Calculated properties

r2SCAN+rVV10 gives the reaction O-SiMe3* + Ti(OiPr)4 → O-Ti(OiPr)3* + SiMe3(OiPr) (inhibitor's displacement; following O-H* + SiMe3(NMe2) → O-SiMe3* + HNMe2; the grafted Si is bonded to one O of the surface) on hydroxylated α-cristobalite SiO2(101) with 4.9 single silanols per nm² (1.63 nm² surface cell) (remark: not checked against measurements; a higher saddle may lie on the way; a lower path may exist) an activation barrier (from the adsorbed state) of 2.12 eV, a transition-state energy (relative to the separated reactants) of 0.67 eV, a reverse barrier (from the adsorbed products) of 1.53 eV and an overall barrier (largest rise from any state to a later one, desorption included) of 2.12 eV. RPBE//r2SCAN+rVV10 gives the etch step (*Ge)2(*GeH)Ge(OH) + HF(g) + H2O(g) → (*Ge)(*GeH)GeF(OH) + *GeH + H2O(g) (HF breaking the Ge-Ge back bond, with H2O as the proton's relay) on Ge(100)-(2×1), with one OH and one H on each dimer, and every OH on the same side of the row (at the Ge that starts bonded to O at 1.80, Ge at 2.44, Ge at 2.45 and Ge at 2.52 Å, whose 2.44 Å bond breaks, 1.28 nm² cell) (remark: r2SCAN+rVV10 missed its lab check on barriers; a higher saddle may lie on the way) an activation barrier (from the adsorbed state) of 2.15 eV, a transition-state energy (relative to the separated reactants) of 1.38 eV and a reverse barrier (from the adsorbed products) of 1.17 eV.